Computed values

* RuAl (Pm-3m), step along [011] on the Al-ended (100) surface, unreconstructed, one layer high, from the vicinal (6 -1 1) surface with terraces 12.6 Å wide, lowest-energy edge termination in PBEsol at midway chemical potentials, whose least coordinated atom is Al with 6 neighbours, stoichiometric: LDA on rescaled PBEsol geometries (remark: such dipoles came out smaller than the few measured ones) step dipole moment per period (positive if it lowers the work function) -0.712 D
* Ir (Fm-3m), B step (close-packed, with a triangular microfacet) on the (111) surface, unreconstructed, one layer high, from the vicinal (331) surface with terraces 5.5 Å wide: DFT (PBEsol) (remark: such dipoles came out smaller than the few measured ones) step dipole moment per period (positive if it lowers the work function) 0.191 D
* Pt (No. 225), type-B ledge (close-packed, with a triangular microfacet as its riser) on the (111)-oriented surface, one atomic layer in height, derived from (775) without reconstruction, steps separated by terraces of width 15.2 Å: r2SCAN+rVV10 on rescaled PBEsol geometries (remark: run without spin, though a magnetic state lies lower; such dipoles came out smaller than the few measured ones) step dipole moment per period (positive if it lowers the work function) 0.198 D
* WSi2, step edge parallel to [1-10] between (110) terraces, C11b structure, unreconstructed, one layer high, from the vicinal (1 1 -1) surface with terraces 7.8 Å wide, lowest-energy edge termination in PBEsol at midway chemical potentials, whose least coordinated atom is Si with 5 neighbours, with 1 more Si atom per period than the crystal and its terraces would have: LDA on rescaled PBEsol geometries (remark: such dipoles came out smaller than the few measured ones) step dipole moment per period (positive if it lowers the work function) -0.018 D